Simulation summary

Q: What does GGA-PBEsol give for Si substituting for Al at the coincidence interface of NiAl(110) with bcc Ta(110) (one solute atom per 0.70 nm², matched at 2:3 surface cells, rotated by 0°, Ta strained by 0.1% and 0.1%) (remark: not checked against measurements; an idealized interface, with no sites tried inside the Ta)?
A: The E_seg at the most stable segregation site, relative to a substitutional site in bulk NiAl (negative if bound) is -0.30 eV.

Task: estimate the r²SCAN result for Cl replacing Al at the Σ7 (321) symmetric tilt boundary about [-111] in CsCl-type NiAl (substituting on the most open Al site, one solute atom per 0.92 nm²) (remark: not checked against measurements).
Answer: segregation energy relative to a substitutional site in bulk NiAl (negative = favorable segregation) -1.28 eV

Task: estimate the GGA-PBEsol result for the Al_Ni substitutional defect at the coincidence interface between NiAl(110) and O-terminated SiO2(0001) (α-quartz) (one antisite atom per 1.74 nm², matched at 15:8 surface cells, rotated by 30°, SiO2 strained by 2.9% and 0.8%) (remark: not checked against measurements; an idealized interface, with no sites tried inside the SiO2; the partner has distorted).
Answer: E_seg at the most stable segregation site, relative to a substitutional site in bulk NiAl (negative if bound) -2.55 eV

Task: estimate the rev-vdW-DF2 result for Cl substituting for Ni at the coincidence interface of NiAl(110) with two sheets of graphene (one solute atom per 1.04 nm², matched at 9:20 surface cells, rotated by 30°, graphene strained by 0.8% and -1.2%) (remark: not checked against measurements; an idealized interface, with no sites tried inside the graphene; the solute relaxes over 1 Å off that site).
Answer: E_seg at the most stable segregation site, relative to a substitutional site in bulk NiAl (negative if bound) -3.72 eV

Task: estimate the r²SCAN result for Al substituting for Ni at the coincidence interface of NiAl(110) with Ru(0001) (substituting on the most open Ni site, one antisite atom per 0.93 nm², matched at 8:15 surface cells, rotated by 30°, Ru strained by -0.2% and -2.2%) (remark: not checked against measurements; an idealized interface, with no sites tried inside the Ru).
Answer: segregation energy relative to a substitutional site in bulk NiAl (negative = favorable segregation) -1.43 eV

Q: What does r²SCAN give for Si substituting for Ni at the coincidence interface of NiAl(110) with Ta-terminated WC-type TaN(0001) (substituting on the most compressed Ni site, one solute atom per 1.51 nm², matched at 13:20 surface cells, rotated by 16.1°, TaN strained by 1.5% and -0.6%) (remark: not checked against measurements; an idealized interface, with no sites tried inside the TaN)?
A: The segregation energy relative to a substitutional site in bulk NiAl (negative = favorable segregation) is 0.09 eV.

Task: estimate the r²SCAN result for Al_Ni substitutional defect at the coincidence-site interface of NiAl(110) and cubic (3C) SiC(111) with Si termination (substituting for Ni 0.4 Å from the interface plane, one antisite atom per 1.16 nm², matched at 10:14 surface cells, rotated by 10.9°, SiC strained by 1.4% and -0.6%) (remark: not checked against measurements; an idealized interface, with no sites tried inside the SiC).
Answer: segregation energy relative to a substitutional site in bulk NiAl (negative = favorable segregation) -0.51 eV